Computed values

crystal  space group  system  method  remark  calculated band-gap energy [eV]  experimental value
LaAlP2O6  R-3m  at 5 gigapascals  HSE06  -  4.30  -
Co4PtNi4  I4/mmm  -2.4% uniaxial strain parallel to [100]  r2SCAN  -  0.00  -
Li2ZnGeS4  Pmn2_1  -  HSE06  -  3.50  Li2ZnGeS4 (β, monoclinic, Pc): band gap = 3.49 eV
Ba2Ag4InGe3  P-4m2  -  PBEsol  -  0.00  -
Ba2YInAg2S2Se4  C2/m  +1.5% uniaxial strain along [100], other dimensions held  r2SCAN0  -  2.30  -
CuGa2PS2  I-4m2  +4.5% [001] uniaxial strain, lateral dimensions fixed  revTPSS  -  0.44  -
Ta2CrAg  P4/mmm  -  vdW-DF3-opt2  -  0.00  -
MgNi2  Pnma  in the unit cell of MgPd2  HSE06  -  0.00  -
BaLaAlO4  Imma  -  PBEsol  -  2.13  -
Y2PdZnO6  R-3  -  r2SCAN  -  1.99  -
Hf2TiSSe5  P3m1  (0001)-plane biaxial strain: +1.5%, cell clamped out of plane  vdW-DF3-opt1  doubtful: the gap is so narrow that the bands may be crossed or inverted  0.07  -
YIn3C3  P6_3/mmc  -  evGW0@r2SCAN  -  0.95  -